DFT results

compound; case; functional; remark; result
methylated silica glass (SiCOH) with equal numbers of methyl groups and Si atoms (simulation cell Si22C22O33H66); reaction Si-CH3 + NH3 → Si-NH2 + CH4 of one molecule with one Si-CH3 bond, attack on Si bonded to 3 O and 1 C, cleaving one 1.84 Å bond to C that carries 3 H and 1 Si, at 110°, 111° and 113° to that bond, site chosen for low TS energy; transition-state theory on r2SCAN+rVV10; "not checked against measurements; the glass is a bond-switching model; no tunnelling or back reaction"; log10 of the prefactor in s⁻¹ (including the zero-point term, 900 °C) 12.5
fluorinated silicate glass (SiOF) containing 7 at.% F (Si36F8O68 cell); reaction Si-F + HF → Si-F + HF of one molecule with one Si-F bond, single representative bond, r = 1.58 Å, attacked Si: r(Si-F) = 1.58 Å, r(Si-O) = 1.60/1.61/1.61 Å, leaving F: bound to 1 Si; transition-state theory on r2SCAN+rVV10; "not checked against measurements; the glass is a bond-switching model; no tunnelling or back reaction"; "log10 of the prefactor in s⁻¹ (including the zero-point term, 25 °C) 12.9; log10 of the rate constant in s⁻¹ (once the molecule is beside the bond, 400 °C) 0.7; log10 of the rate per bond in s⁻¹ (in equilibrium with the gas at 1 bar, 400 °C) -2.5; log10 of the prefactor in s⁻¹ (including the zero-point term, 400 °C) 12.1; log10 of the rate constant in s⁻¹ (once the molecule is beside the bond, 900 °C) 5.3; log10 of the rate per bond in s⁻¹ (in equilibrium with the gas at 1 bar, 900 °C) 1.1"
a-Si2N2O; reaction Si-O + HF → Si-F + H-O of one molecule with one Si-O bond, scission of a representative 1.64 Å bond, with 1 O and 3 N around the attacked silicon and 2 Si subtending 114° at the leaving oxygen; transition-state theory on r2SCAN+rVV10; "not checked against measurements; a learned potential made the glass; the attacked bond doesn't fully break; no tunnelling or back reaction"; "log10 of the prefactor in s⁻¹ (including the zero-point term, 25 °C) 13.4; log10 of the rate constant in s⁻¹ (once the molecule is beside the bond, 400 °C) -0.7; log10 of the rate per bond in s⁻¹ (in equilibrium with the gas at 1 bar, 400 °C) -7.8; log10 of the prefactor in s⁻¹ (including the zero-point term, 400 °C) 13.1; log10 of the rate constant in s⁻¹ (once the molecule is beside the bond, 900 °C) 5.1; log10 of the rate per bond in s⁻¹ (in equilibrium with the gas at 1 bar, 900 °C) -2.1"
low-k organosilicate glass (SiCOH) with a 2:3 CH3:Si ratio (Si27C18O45H54 supercell); reaction Si-O + H2O → Si-OH + H-O of one molecule with one Si-O bond, a single typical 1.61 Å bond between the attacked Si (bound to 4 O) and the leaving O (bound to 2 Si, bond angle 145°); transition-state theory on r2SCAN+rVV10; "not checked against measurements; the glass is a bond-switching model; no tunnelling or back reaction"; "log10 of the prefactor in s⁻¹ (including the zero-point term, 25 °C) 12.5; log10 of the rate constant in s⁻¹ (once the molecule is beside the bond, 400 °C) -1.7; log10 of the rate per bond in s⁻¹ (in equilibrium with the gas at 1 bar, 400 °C) -5.2; log10 of the prefactor in s⁻¹ (including the zero-point term, 400 °C) 11.7; log10 of the rate constant in s⁻¹ (once the molecule is beside the bond, 900 °C) 3.7; log10 of the rate per bond in s⁻¹ (in equilibrium with the gas at 1 bar, 900 °C) -0.8"